Relaxed structures from a DFT study of interstitial C at the threading edge (a-type) dislocation in SiC (P63mc)

They can include metastable forms and reference structures, such as a clean host or a free molecule. Learned potentials proposed many of the starting structures, and made any amorphous part.

The defect in the perfect supercell (C241Si240), relaxed in r2SCAN:
481
Lattice="15.3883 -15.992 0 15.3883 15.992 0 0 0 10.0766" pbc="T T T"
Si 6.154 -5.334 0
Si 24.623 -5.334 0
Si 4.615 -2.669 0.001
Si 26.162 -2.669 0.001
Si 12.31 5.323 -0.001
Si 15.388 5.322 -0.001
Si 18.467 5.323 -0.001
Si 10.771 7.987 -0.001
Si 13.849 7.984 0.001
Si 16.928 7.984 0.001
Si 20.006 7.987 0
Si 12.31 10.647 0.001
Si 15.388 10.646 0.008
Si 18.467 10.647 0.002
C 15.387 -15.511 1.606
C 13.791 -13.222 1.857
C 16.987 -13.22 1.858
C 12.287 -10.617 1.877
C 15.389 -10.628 1.88
C 18.49 -10.617 1.877
C 7.694 -7.997 1.886
C 10.762 -7.978 1.883
C 13.846 -7.977 1.882
C 16.931 -7.977 1.882
C 20.015 -7.977 1.883
C 6.156 -5.337 1.889
C 9.229 -5.324 1.886
C 12.308 -5.321 1.885
C 15.388 -5.32 1.884
C 18.469 -5.321 1.885
C 21.548 -5.324 1.886
C 24.62 -5.337 1.889
C 4.619 -2.675 1.892
C 7.693 -2.664 1.888
C 10.77 -2.662 1.886
C 13.849 -2.661 1.886
C 16.928 -2.661 1.886
C 20.007 -2.662 1.886
C 23.084 -2.664 1.887
C 26.158 -2.676 1.891
C 3.045 -0.014 1.89
C 6.152 0 1.886
C 9.23 0 1.887
C 12.309 0 1.887
C 15.388 0 1.886
C 18.468 0 1.886
C 21.547 0 1.887
C 24.624 0 1.885
C 27.731 -0.015 1.89
C 4.612 2.666 1.886
C 7.692 2.664 1.886
C 10.77 2.662 1.887
C 13.849 2.661 1.887
C 16.928 2.661 1.887
C 20.007 2.662 1.887
C 23.085 2.664 1.886
C 26.165 2.665 1.885
C 6.157 5.333 1.885
C 9.231 5.324 1.887
C 12.309 5.321 1.888
C 15.389 5.32 1.888
C 18.468 5.321 1.888
C 21.546 5.324 1.886
C 24.62 5.333 1.884
C 7.695 7.995 1.886
C 10.766 7.978 1.888
C 13.848 7.978 1.889
C 16.929 7.978 1.889
C 20.011 7.979 1.888
C 12.297 10.619 1.888
C 15.388 10.632 1.896
C 18.48 10.619 1.889
C 13.816 13.232 1.876
C 16.96 13.234 1.876
Si 15.39 -13.912 2.486
Si 13.819 -11.476 2.51
Si 16.958 -11.475 2.51
Si 9.233 -8.881 2.516
Si 12.299 -8.854 2.514
Si 15.389 -8.857 2.513
Si 18.478 -8.854 2.514
Si 21.544 -8.88 2.516
Si 7.696 -6.22 2.518
Si 10.767 -6.207 2.517
Si 13.848 -6.205 2.515
Si 16.929 -6.205 2.515
Si 20.01 -6.207 2.517
Si 23.081 -6.22 2.518
Si 6.16 -3.559 2.521
Si 24.616 -3.56 2.521
Si 9.232 -3.55 2.518
Si 12.309 -3.547 2.517
Si 15.388 -3.546 2.517
Si 18.467 -3.547 2.517
Si 21.545 -3.55 2.518
Si 4.622 -0.892 2.519
Si 7.693 -0.889 2.52
Si 10.77 -0.887 2.518
Si 13.849 -0.886 2.518
Si 16.928 -0.886 2.518
Si 20.006 -0.887 2.518
Si 23.083 -0.889 2.519
Si 26.154 -0.892 2.519
Si 3.068 1.784 2.523
Si 6.152 1.778 2.517
Si 9.231 1.776 2.518
Si 12.309 1.775 2.518
Si 15.389 1.775 2.518
Si 18.468 1.775 2.518
Si 21.546 1.776 2.518
Si 24.625 1.778 2.517
Si 27.71 1.783 2.523
Si 7.692 4.44 2.517
Si 10.77 4.437 2.518
Si 13.849 4.435 2.519
Si 16.928 4.435 2.519
Si 20.007 4.437 2.518
Si 23.085 4.44 2.517
Si 4.617 4.45 2.515
Si 26.16 4.45 2.514
Si 9.229 7.098 2.518
Si 12.308 7.095 2.52
Si 15.389 7.094 2.52
Si 18.469 7.095 2.52
Si 21.548 7.098 2.518
Si 10.761 9.748 2.522
Si 13.846 9.749 2.523
Si 16.931 9.749 2.524
Si 20.016 9.749 2.522
Si 12.283 12.377 2.521
Si 15.388 12.403 2.53
Si 18.494 12.377 2.522
Si 1.68 -1.088 2.639
Si 29.097 -1.089 2.637
C 15.388 15.638 2.687
C 15.389 -14.115 4.357
C 13.839 -11.515 4.401
C 16.938 -11.514 4.401
C 9.234 -8.882 4.411
C 12.306 -8.865 4.408
C 15.388 -8.864 4.407
C 18.471 -8.865 4.408
C 21.543 -8.882 4.411
C 7.697 -6.221 4.413
C 10.77 -6.21 4.411
C 13.849 -6.206 4.41
C 16.928 -6.207 4.41
C 20.007 -6.21 4.411
C 23.08 -6.221 4.413
C 6.161 -3.56 4.415
C 9.233 -3.551 4.413
C 21.544 -3.551 4.412
C 24.616 -3.56 4.414
C 12.31 -3.547 4.412
C 15.388 -3.546 4.411
C 18.467 -3.547 4.411
C 4.64 -0.893 4.412
C 7.701 -0.889 4.414
C 10.773 -0.886 4.412
C 13.85 -0.886 4.412
C 16.927 -0.886 4.412
C 20.004 -0.887 4.412
C 23.076 -0.889 4.413
C 26.136 -0.894 4.412
C 3.073 1.774 4.415
C 6.155 1.777 4.411
C 9.232 1.776 4.413
C 12.31 1.776 4.413
C 15.389 1.776 4.413
C 18.467 1.776 4.412
C 21.545 1.776 4.412
C 24.622 1.777 4.411
C 27.704 1.774 4.414
C 4.616 4.447 4.41
C 7.692 4.441 4.412
C 10.77 4.438 4.413
C 13.849 4.437 4.413
C 16.928 4.437 4.413
C 20.007 4.438 4.413
C 23.085 4.44 4.411
C 26.161 4.447 4.409
C 9.229 7.1 4.413
C 12.309 7.099 4.415
C 15.389 7.097 4.415
C 18.468 7.099 4.415
C 21.548 7.1 4.413
C 10.763 9.755 4.416
C 13.847 9.758 4.418
C 16.93 9.758 4.418
C 20.014 9.755 4.416
C 12.295 12.401 4.418
C 15.388 12.429 4.427
C 18.482 12.401 4.418
C 1.657 -0.97 4.498
C 29.119 -0.97 4.497
Si 15.388 15.979 4.697
Si 13.849 -13.297 5.023
Si 16.928 -13.296 5.024
Si 12.304 -10.64 5.031
Si 15.388 -10.64 5.027
Si 18.472 -10.64 5.032
Si 7.695 -7.998 5.036
Si 10.768 -7.985 5.034
Si 13.848 -7.982 5.032
Si 16.929 -7.982 5.032
Si 20.009 -7.985 5.035
Si 6.158 -5.337 5.039
Si 9.232 -5.327 5.037
Si 12.309 -5.323 5.035
Si 15.388 -5.322 5.034
Si 18.468 -5.323 5.035
Si 21.545 -5.327 5.036
Si 24.619 -5.337 5.038
Si 4.622 -2.675 5.038
Si 7.696 -2.666 5.038
Si 10.771 -2.662 5.036
Si 13.849 -2.661 5.036
Si 16.928 -2.661 5.036
Si 20.005 -2.662 5.036
Si 23.081 -2.666 5.038
Si 26.155 -2.675 5.037
Si 6.166 0 5.038
Si 9.236 0 5.037
Si 12.311 0.001 5.037
Si 15.388 0.001 5.036
Si 18.466 0.001 5.036
Si 21.541 0 5.037
Si 24.61 0 5.038
Si 4.615 2.668 5.033
Si 7.693 2.665 5.036
Si 10.771 2.663 5.037
Si 13.849 2.662 5.037
Si 16.928 2.662 5.037
Si 20.006 2.663 5.037
Si 23.084 2.665 5.036
Si 26.162 2.668 5.032
Si 6.155 5.333 5.034
Si 9.231 5.326 5.037
Si 12.309 5.324 5.038
Si 15.389 5.323 5.038
Si 18.468 5.324 5.038
Si 21.546 5.326 5.037
Si 24.622 5.333 5.034
Si 7.693 7.994 5.036
Si 10.767 7.983 5.039
Si 13.849 7.983 5.04
Si 16.928 7.983 5.04
Si 20.01 7.983 5.039
Si 12.302 10.636 5.043
Si 15.388 10.645 5.042
Si 18.475 10.636 5.044
Si 3.118 -0.007 5.066
Si 27.659 -0.007 5.065
Si 13.827 13.28 5.08
Si 16.95 13.279 5.08
C 15.388 -15.984 6.841
C 13.846 -13.305 6.904
C 16.931 -13.305 6.904
C 12.306 -10.647 6.918
C 15.388 -10.646 6.916
C 18.471 -10.647 6.918
C 7.693 -7.996 6.925
C 10.768 -7.987 6.922
C 13.848 -7.985 6.921
C 16.929 -7.985 6.921
C 20.008 -7.987 6.922
C 6.154 -5.334 6.927
C 9.23 -5.327 6.925
C 12.309 -5.324 6.923
C 15.388 -5.323 6.923
C 18.468 -5.324 6.923
C 21.546 -5.327 6.925
C 24.622 -5.334 6.927
C 4.616 -2.669 6.927
C 7.693 -2.664 6.926
C 10.77 -2.663 6.925
C 13.849 -2.662 6.924
C 16.928 -2.662 6.924
C 20.006 -2.663 6.925
C 23.084 -2.665 6.926
C 26.16 -2.669 6.927
C 3.097 0.003 6.935
C 6.157 0.002 6.928
C 9.233 0 6.926
C 12.31 0 6.925
C 15.388 0 6.925
C 18.466 0 6.925
C 21.544 0 6.925
C 24.619 0.002 6.928
C 27.68 0.003 6.934
C 4.619 2.669 6.922
C 7.694 2.665 6.925
C 10.771 2.663 6.925
C 13.849 2.662 6.926
C 16.928 2.662 6.925
C 20.006 2.663 6.925
C 23.083 2.665 6.924
C 26.158 2.669 6.921
C 6.157 5.334 6.923
C 9.232 5.327 6.925
C 12.31 5.324 6.926
C 15.389 5.323 6.926
C 18.467 5.324 6.926
C 21.545 5.327 6.925
C 24.62 5.334 6.922
C 7.695 7.996 6.925
C 10.771 7.988 6.927
C 13.849 7.985 6.928
C 16.928 7.985 6.928
C 20.006 7.988 6.927
C 12.31 10.648 6.932
C 15.389 10.646 6.931
C 18.467 10.648 6.932
C 13.848 13.304 6.953
C 16.929 13.304 6.953
Si 12.305 -12.426 7.542
Si 15.388 -12.426 7.537
Si 18.472 -12.426 7.542
Si 13.848 -9.762 7.549
Si 16.929 -9.762 7.549
Si 1.532 0.893 7.486
Si 29.245 0.893 7.486
Si 15.388 14.237 7.521
Si 10.767 -9.763 7.552
Si 20.01 -9.763 7.552
Si 9.229 -7.103 7.555
Si 12.308 -7.1 7.553
Si 15.388 -7.099 7.553
Si 18.469 -7.1 7.553
Si 21.547 -7.103 7.555
Si 4.615 -4.447 7.559
Si 7.691 -4.441 7.557
Si 10.77 -4.438 7.556
Si 13.849 -4.438 7.555
Si 16.928 -4.438 7.555
Si 20.007 -4.439 7.555
Si 23.085 -4.441 7.557
Si 26.162 -4.448 7.559
Si 3.078 -1.779 7.559
Si 6.154 -1.777 7.558
Si 9.232 -1.776 7.557
Si 12.31 -1.776 7.556
Si 15.389 -1.776 7.556
Si 18.467 -1.776 7.556
Si 21.545 -1.776 7.556
Si 24.623 -1.777 7.557
Si 27.699 -1.779 7.558
Si 4.62 0.894 7.565
Si 7.695 0.889 7.557
Si 10.772 0.887 7.557
Si 13.849 0.886 7.556
Si 16.928 0.886 7.556
Si 20.005 0.887 7.556
Si 23.082 0.889 7.557
Si 26.156 0.894 7.564
Si 12.31 3.549 7.557
Si 15.389 3.548 7.557
Si 18.467 3.549 7.557
Si 6.156 3.557 7.554
Si 9.232 3.551 7.556
Si 21.544 3.551 7.556
Si 24.621 3.557 7.554
Si 7.696 6.219 7.555
Si 10.771 6.212 7.557
Si 13.849 6.21 7.558
Si 16.928 6.21 7.558
Si 20.006 6.212 7.557
Si 23.081 6.219 7.555
Si 9.235 8.881 7.557
Si 12.31 8.873 7.56
Si 15.389 8.871 7.56
Si 18.467 8.873 7.56
Si 21.543 8.881 7.557
Si 13.852 11.532 7.57
Si 16.925 11.532 7.571
C 12.297 -12.414 9.433
C 15.388 -12.419 9.436
C 18.48 -12.414 9.434
C 10.763 -9.759 9.445
C 13.846 -9.759 9.444
C 16.93 -9.759 9.444
C 20.014 -9.759 9.445
C 9.227 -7.101 9.449
C 12.307 -7.099 9.448
C 15.388 -7.099 9.447
C 18.47 -7.099 9.448
C 21.55 -7.101 9.449
C 10.768 -4.438 9.45
C 13.848 -4.438 9.449
C 16.929 -4.438 9.449
C 20.008 -4.438 9.45
C 15.388 -1.776 9.45
C 1.569 0.927 9.39
C 29.207 0.927 9.389
C 6.157 3.557 9.45
C 24.62 3.557 9.449
C 7.697 6.22 9.45
C 23.08 6.22 9.45
C 4.613 -4.447 9.454
C 7.69 -4.441 9.452
C 23.087 -4.441 9.451
C 26.164 -4.447 9.454
C 3.077 -1.778 9.454
C 6.152 -1.777 9.453
C 9.23 -1.776 9.451
C 12.309 -1.776 9.45
C 18.468 -1.776 9.45
C 21.547 -1.776 9.451
C 24.625 -1.777 9.453
C 27.7 -1.779 9.453
C 4.615 0.892 9.46
C 7.693 0.889 9.451
C 10.771 0.887 9.451
C 13.849 0.886 9.451
C 16.928 0.886 9.451
C 20.006 0.887 9.451
C 23.084 0.889 9.451
C 26.161 0.892 9.459
C 12.31 3.548 9.451
C 15.388 3.547 9.451
C 18.467 3.548 9.451
C 9.233 3.551 9.451
C 21.544 3.551 9.45
C 10.772 6.212 9.451
C 13.849 6.209 9.452
C 16.927 6.209 9.452
C 20.005 6.212 9.451
C 9.236 8.882 9.452
C 12.311 8.872 9.453
C 15.388 8.871 9.455
C 18.466 8.872 9.453
C 21.541 8.882 9.452
C 13.852 11.535 9.459
C 16.924 11.535 9.46
C 15.388 14.229 9.457
Si 15.387 -15.928 9.894
Si 13.834 -13.292 10.043
Si 16.943 -13.292 10.044
Si 12.301 -10.64 10.065
Si 15.388 -10.642 10.066
Si 18.476 -10.64 10.065
Si 7.692 -7.996 10.074
Si 10.766 -7.985 10.071
Si 13.847 -7.984 10.07
Si 16.93 -7.984 10.07
Si 20.011 -7.985 10.071
Si 9.229 -5.326 10.074
Si 12.308 -5.324 10.073
Si 15.388 -5.323 10.072
Si 18.469 -5.324 10.073
Si 21.548 -5.326 10.074
Si 7.691 -2.664 10.075
Si 10.77 -2.663 10.074
Si 13.849 -2.662 10.074
Si 16.928 -2.662 10.074
Si 20.007 -2.663 10.074
Si 23.085 -2.664 10.075
Si 3.067 0.001 10.065
Si 6.154 0.001 10.075
Si 9.231 0 10.075
Si 12.31 -0.001 10.075
Si 15.388 -0.001 10.074
Si 18.467 -0.001 10.074
Si 21.546 0 10.075
Si 24.623 0.001 10.075
Si 27.709 0 10.065
Si 4.616 2.672 10.073
Si 7.693 2.665 10.074
Si 10.771 2.662 10.075
Si 13.849 2.661 10.075
Si 16.928 2.661 10.075
Si 20.006 2.662 10.075
Si 23.084 2.665 10.074
Si 26.16 2.672 10.072
Si 6.158 5.335 10.072
Si 9.233 5.327 10.075
Si 21.544 5.327 10.074
Si 24.619 5.335 10.072
Si 7.696 7.996 10.074
Si 13.846 13.318 10.069
Si 16.931 13.318 10.07

The defect in the perfect supercell (C241Si240, charge +2), relaxed in r2SCAN:
481
Lattice="15.3883 -15.992 0 15.3883 15.992 0 0 0 10.0766" pbc="T T T"
Si 13.839 -13.32 0.001
Si 16.927 -13.038 0.028
Si 6.171 -5.354 0.003
Si 9.239 -5.335 -0.001
Si 24.615 -5.335 -0.001
Si 4.665 -2.727 0.008
Si 7.711 -2.676 0.004
Si 10.778 -2.665 -0.001
Si 23.076 -2.665 -0.001
Si 26.142 -2.676 0.004
Si 6.192 -0.012 0.006
Si 9.244 -0.002 0.001
Si 24.609 -0.002 0.001
Si 27.662 -0.012 0.006
Si 4.626 2.672 0.001
Si 7.701 2.668 -0.001
Si 10.775 2.665 -0.001
Si 13.85 2.664 -0.001
Si 16.927 2.664 -0.001
Si 20.004 2.664 -0.001
Si 23.079 2.665 -0.001
Si 26.153 2.668 -0.001
Si 12.31 5.326 -0.001
Si 15.388 5.324 0
Si 18.466 5.324 0
Si 21.544 5.326 -0.001
Si 10.767 7.988 -0.001
Si 13.846 7.984 0.001
Si 16.927 7.982 0.002
Si 20.008 7.984 0.001
Si 23.087 7.988 -0.001
Si 12.294 10.638 0.003
Si 15.383 10.635 0.005
Si 18.471 10.635 0.005
Si 13.8 13.264 0.008
Si 16.927 13.272 0.013
Si 3.305 -0.202 0.137
Si 30.549 -0.202 0.138
C 13.845 -13.324 1.879
C 16.927 -13.323 1.861
C 12.31 -10.659 1.881
C 15.382 -10.647 1.869
C 18.472 -10.647 1.869
C 7.697 -8.001 1.888
C 10.772 -7.995 1.884
C 13.846 -7.987 1.88
C 16.927 -7.985 1.877
C 20.008 -7.987 1.88
C 6.16 -5.341 1.891
C 9.235 -5.333 1.888
C 12.31 -5.326 1.885
C 15.387 -5.324 1.882
C 18.466 -5.324 1.882
C 21.544 -5.326 1.885
C 24.619 -5.333 1.888
C 4.627 -2.681 1.897
C 7.699 -2.67 1.892
C 10.773 -2.664 1.888
C 13.849 -2.662 1.886
C 16.927 -2.661 1.885
C 20.004 -2.662 1.886
C 23.081 -2.664 1.888
C 26.155 -2.67 1.892
C 6.165 -0.006 1.894
C 9.237 0 1.889
C 12.311 0.001 1.887
C 15.388 0.002 1.886
C 18.466 0.002 1.886
C 21.542 0.001 1.887
C 24.617 0 1.889
C 27.689 -0.006 1.894
C 4.62 2.669 1.879
C 7.694 2.665 1.886
C 10.771 2.665 1.887
C 13.849 2.665 1.887
C 16.927 2.665 1.887
C 20.005 2.665 1.887
C 23.083 2.665 1.887
C 26.159 2.665 1.887
C 6.156 5.334 1.881
C 9.231 5.329 1.886
C 12.309 5.328 1.888
C 15.388 5.328 1.888
C 18.466 5.328 1.888
C 21.545 5.328 1.888
C 24.622 5.329 1.886
C 7.693 7.997 1.884
C 10.769 7.991 1.888
C 13.848 7.99 1.889
C 16.927 7.991 1.89
C 20.006 7.99 1.889
C 12.305 10.651 1.891
C 15.386 10.652 1.892
C 18.468 10.652 1.892
C 13.838 13.311 1.897
C 16.927 13.314 1.894
C 3.109 -0.028 1.958
C 30.744 -0.029 1.959
Si 15.367 -14.207 2.506
Si 13.843 -11.537 2.511
Si 16.927 -11.506 2.501
Si 9.234 -8.886 2.518
Si 12.309 -8.877 2.514
Si 15.385 -8.861 2.509
Si 18.469 -8.861 2.509
Si 21.545 -8.877 2.514
Si 7.702 -6.228 2.521
Si 10.775 -6.218 2.517
Si 13.849 -6.207 2.514
Si 16.927 -6.204 2.513
Si 20.005 -6.207 2.514
Si 23.079 -6.218 2.517
Si 6.173 -3.573 2.527
Si 9.242 -3.558 2.521
Si 24.611 -3.558 2.521
Si 12.314 -3.55 2.518
Si 15.389 -3.546 2.516
Si 18.465 -3.546 2.516
Si 21.54 -3.55 2.518
Si 1.538 -0.923 2.548
Si 7.713 -0.895 2.525
Si 10.779 -0.889 2.52
Si 13.852 -0.885 2.518
Si 16.927 -0.884 2.518
Si 20.002 -0.885 2.518
Si 23.075 -0.889 2.52
Si 26.141 -0.895 2.525
Si 3.098 1.785 2.506
Si 6.168 1.777 2.52
Si 9.239 1.777 2.52
Si 12.313 1.777 2.519
Si 15.389 1.778 2.519
Si 18.465 1.777 2.519
Si 21.541 1.777 2.519
Si 24.615 1.777 2.52
Si 27.686 1.777 2.52
Si 7.697 4.445 2.517
Si 10.773 4.441 2.518
Si 13.849 4.44 2.519
Si 16.927 4.439 2.52
Si 20.005 4.44 2.519
Si 23.081 4.441 2.519
Si 26.156 4.445 2.517
Si 4.623 4.455 2.511
Si 9.231 7.106 2.518
Si 12.308 7.102 2.52
Si 15.387 7.1 2.521
Si 18.467 7.1 2.521
Si 21.546 7.102 2.52
Si 10.764 9.764 2.521
Si 13.844 9.761 2.523
Si 16.927 9.76 2.524
Si 20.01 9.761 2.523
Si 12.292 12.419 2.527
Si 15.38 12.418 2.528
Si 18.474 12.418 2.528
Si 4.669 -0.921 2.563
Si 29.185 -0.921 2.563
C 15.389 -14.21 4.392
C 13.851 -11.546 4.405
C 16.927 -11.514 4.373
C 9.235 -8.886 4.412
C 12.312 -8.881 4.408
C 15.386 -8.869 4.4
C 18.467 -8.869 4.4
C 21.542 -8.881 4.408
C 7.698 -6.223 4.415
C 10.774 -6.218 4.412
C 13.849 -6.211 4.408
C 16.927 -6.209 4.406
C 20.005 -6.211 4.408
C 23.08 -6.218 4.412
C 6.161 -3.561 4.419
C 9.236 -3.555 4.415
C 12.311 -3.55 4.412
C 21.543 -3.55 4.412
C 24.618 -3.555 4.415
C 15.388 -3.547 4.41
C 18.466 -3.548 4.41
C 1.539 -0.897 4.425
C 4.633 -0.9 4.437
C 7.698 -0.891 4.419
C 10.773 -0.888 4.414
C 13.85 -0.885 4.412
C 16.927 -0.885 4.412
C 20.004 -0.885 4.412
C 23.081 -0.888 4.414
C 26.156 -0.891 4.419
C 29.221 -0.9 4.437
C 3.076 1.782 4.392
C 6.155 1.775 4.413
C 9.232 1.777 4.413
C 12.31 1.778 4.413
C 15.388 1.778 4.413
C 18.466 1.778 4.413
C 21.544 1.778 4.413
C 24.622 1.777 4.413
C 27.699 1.775 4.413
C 4.615 4.446 4.405
C 7.692 4.442 4.41
C 10.77 4.442 4.413
C 13.848 4.442 4.413
C 16.927 4.442 4.414
C 20.005 4.442 4.413
C 23.084 4.442 4.413
C 26.162 4.442 4.41
C 9.23 7.106 4.412
C 12.308 7.105 4.414
C 15.387 7.105 4.415
C 18.466 7.105 4.415
C 21.545 7.105 4.414
C 10.768 9.769 4.415
C 13.847 9.769 4.417
C 16.927 9.769 4.417
C 20.007 9.769 4.417
C 12.305 12.431 4.419
C 15.386 12.434 4.421
C 18.468 12.434 4.421
Si 13.842 -13.32 5.026
Si 16.927 -13.279 4.955
Si 12.305 -10.654 5.031
Si 15.381 -10.636 5.016
Si 18.473 -10.636 5.016
Si 10.771 -7.993 5.034
Si 13.845 -7.982 5.029
Si 16.927 -7.978 5.027
Si 20.009 -7.982 5.029
Si 6.161 -5.342 5.04
Si 9.236 -5.333 5.038
Si 12.31 -5.324 5.034
Si 15.387 -5.32 5.032
Si 18.466 -5.32 5.032
Si 21.544 -5.324 5.034
Si 24.618 -5.333 5.038
Si 4.626 -2.685 5.047
Si 7.702 -2.67 5.041
Si 10.775 -2.664 5.038
Si 13.85 -2.66 5.035
Si 16.927 -2.659 5.035
Si 20.003 -2.66 5.035
Si 23.078 -2.664 5.038
Si 26.152 -2.671 5.041
Si 3.092 -0.005 5.007
Si 6.173 0.001 5.048
Si 9.241 0.001 5.039
Si 12.314 0.002 5.037
Si 15.389 0.003 5.036
Si 18.465 0.003 5.036
Si 21.54 0.002 5.037
Si 24.613 0.001 5.039
Si 27.681 0.001 5.048
Si 30.762 -0.005 5.008
Si 4.624 2.672 5.026
Si 7.701 2.669 5.036
Si 10.775 2.666 5.037
Si 13.851 2.665 5.037
Si 16.927 2.665 5.037
Si 20.003 2.665 5.037
Si 23.079 2.666 5.037
Si 26.153 2.669 5.036
Si 6.16 5.338 5.031
Si 9.235 5.331 5.035
Si 12.311 5.328 5.037
Si 15.388 5.326 5.038
Si 18.466 5.326 5.038
Si 21.543 5.328 5.037
Si 24.619 5.331 5.035
Si 7.695 7.999 5.034
Si 10.77 7.992 5.037
Si 13.848 7.988 5.039
Si 16.927 7.987 5.04
Si 20.006 7.988 5.039
Si 23.084 7.992 5.037
Si 15.386 10.647 5.041
Si 18.468 10.647 5.041
Si 12.305 10.65 5.04
Si 13.839 13.307 5.047
Si 16.927 13.309 5.045
C 16.927 -13.243 6.818
C 15.386 -15.985 6.915
C 13.851 -13.325 6.923
C 12.311 -10.658 6.92
C 15.385 -10.635 6.905
C 18.468 -10.635 6.905
C 7.696 -7.999 6.926
C 10.772 -7.995 6.923
C 13.847 -7.983 6.917
C 16.927 -7.981 6.915
C 20.007 -7.983 6.917
C 6.158 -5.335 6.928
C 9.234 -5.331 6.926
C 12.31 -5.325 6.923
C 15.387 -5.322 6.92
C 18.466 -5.322 6.92
C 21.544 -5.325 6.923
C 24.62 -5.331 6.926
C 4.619 -2.669 6.932
C 7.696 -2.667 6.929
C 10.772 -2.663 6.926
C 13.849 -2.661 6.924
C 16.927 -2.66 6.923
C 20.005 -2.661 6.924
C 23.082 -2.663 6.926
C 26.158 -2.667 6.929
C 3.079 0.007 6.914
C 6.155 0 6.936
C 9.233 0 6.928
C 12.31 0.001 6.925
C 15.388 0.002 6.925
C 18.466 0.002 6.925
C 21.544 0.001 6.925
C 24.621 0 6.928
C 27.699 0 6.936
C 4.615 2.667 6.923
C 7.693 2.666 6.925
C 10.771 2.665 6.926
C 13.849 2.665 6.926
C 16.927 2.665 6.926
C 20.005 2.665 6.926
C 23.083 2.665 6.926
C 26.161 2.665 6.925
C 6.155 5.334 6.92
C 9.232 5.33 6.924
C 12.309 5.329 6.926
C 15.388 5.328 6.926
C 18.466 5.328 6.926
C 21.545 5.329 6.926
C 24.622 5.33 6.924
C 7.693 7.998 6.923
C 10.77 7.993 6.926
C 13.848 7.992 6.928
C 16.927 7.992 6.928
C 20.006 7.992 6.928
C 12.308 10.657 6.928
C 15.387 10.656 6.93
C 18.467 10.656 6.93
C 13.847 13.323 6.932
C 16.927 13.321 6.938
Si 1.539 0.971 7.263
Si 15.374 -12.398 7.51
Si 18.48 -12.398 7.51
Si 13.839 -9.752 7.542
Si 20.015 -9.752 7.542
Si 16.927 -9.747 7.538
Si 15.386 -7.093 7.549
Si 18.468 -7.093 7.549
Si 3.082 -1.793 7.547
Si 15.383 14.199 7.548
Si 12.302 -12.431 7.551
Si 10.767 -9.769 7.553
Si 9.233 -7.109 7.556
Si 12.306 -7.098 7.552
Si 21.547 -7.098 7.552
Si 4.621 -4.458 7.559
Si 7.698 -4.448 7.559
Si 10.772 -4.439 7.556
Si 13.848 -4.435 7.554
Si 16.927 -4.433 7.553
Si 20.005 -4.435 7.554
Si 23.081 -4.439 7.556
Si 26.155 -4.448 7.559
Si 6.165 -1.783 7.559
Si 9.238 -1.777 7.558
Si 12.312 -1.774 7.556
Si 15.389 -1.772 7.555
Si 18.465 -1.772 7.555
Si 21.541 -1.774 7.556
Si 24.616 -1.777 7.558
Si 27.689 -1.783 7.559
Si 4.624 0.891 7.553
Si 7.703 0.891 7.558
Si 10.776 0.89 7.557
Si 13.851 0.889 7.557
Si 16.927 0.889 7.556
Si 20.003 0.889 7.557
Si 23.078 0.89 7.557
Si 26.151 0.891 7.558
Si 29.23 0.891 7.553
Si 6.164 3.561 7.551
Si 9.238 3.555 7.556
Si 12.312 3.552 7.557
Si 15.389 3.551 7.557
Si 18.465 3.551 7.557
Si 21.541 3.552 7.557
Si 24.616 3.555 7.556
Si 7.699 6.223 7.553
Si 10.773 6.216 7.556
Si 13.849 6.213 7.558
Si 16.927 6.212 7.558
Si 20.005 6.213 7.558
Si 23.081 6.216 7.556
Si 9.233 8.883 7.556
Si 12.308 8.876 7.558
Si 15.387 8.872 7.56
Si 18.467 8.872 7.56
Si 21.546 8.876 7.558
Si 13.844 11.534 7.559
Si 16.927 11.529 7.562
C 1.54 1.341 9.121
C 12.313 -12.442 9.446
C 15.357 -12.385 9.421
C 18.498 -12.385 9.421
C 10.771 -9.773 9.447
C 13.834 -9.751 9.437
C 16.927 -9.753 9.437
C 20.02 -9.75 9.437
C 12.305 -7.099 9.446
C 15.385 -7.097 9.444
C 18.468 -7.097 9.444
C 21.548 -7.099 9.446
C 13.848 -4.437 9.448
C 16.927 -4.436 9.447
C 20.006 -4.437 9.448
C 3.104 -1.857 9.45
C 15.388 -1.774 9.45
C 18.466 -1.774 9.45
C 6.153 3.551 9.446
C 7.695 6.219 9.447
C 15.361 14.135 9.45
C 9.233 -7.11 9.45
C 4.626 -4.475 9.454
C 7.697 -4.448 9.454
C 10.771 -4.439 9.45
C 23.083 -4.44 9.45
C 26.157 -4.448 9.454
C 6.163 -1.786 9.457
C 9.235 -1.777 9.453
C 12.311 -1.775 9.451
C 21.543 -1.775 9.451
C 24.618 -1.777 9.453
C 27.691 -1.786 9.457
C 4.608 0.873 9.463
C 7.699 0.889 9.453
C 10.773 0.889 9.451
C 13.849 0.889 9.451
C 16.927 0.889 9.451
C 20.005 0.889 9.451
C 23.081 0.889 9.452
C 26.155 0.889 9.453
C 29.245 0.873 9.463
C 9.232 3.553 9.45
C 12.309 3.552 9.451
C 15.388 3.551 9.452
C 18.466 3.551 9.452
C 21.544 3.552 9.451
C 24.622 3.553 9.45
C 10.77 6.214 9.451
C 13.848 6.213 9.452
C 16.927 6.212 9.453
C 20.006 6.213 9.452
C 23.084 6.214 9.451
C 9.232 8.882 9.45
C 12.306 8.872 9.452
C 15.387 8.871 9.454
C 18.467 8.871 9.454
C 21.548 8.872 9.452
C 13.839 11.517 9.454
C 16.927 11.523 9.457
C 1.538 0.32 9.858
Si 12.304 -10.654 10.07
Si 15.367 -10.595 10.063
Si 18.487 -10.595 10.063
Si 10.772 -7.994 10.073
Si 13.842 -7.973 10.069
Si 16.927 -7.969 10.066
Si 20.012 -7.972 10.069
Si 12.31 -5.323 10.073
Si 15.387 -5.318 10.071
Si 18.466 -5.318 10.071
Si 21.543 -5.323 10.073
Si 13.851 -2.66 10.074
Si 16.927 -2.659 10.073
Si 20.003 -2.66 10.074
Si 12.314 0.001 10.075
Si 15.389 0.002 10.075
Si 18.465 0.002 10.075
Si 21.539 0.001 10.075
Si 6.161 5.338 10.07
Si 9.234 5.33 10.074
Si 24.62 5.33 10.074
Si 7.694 7.998 10.073
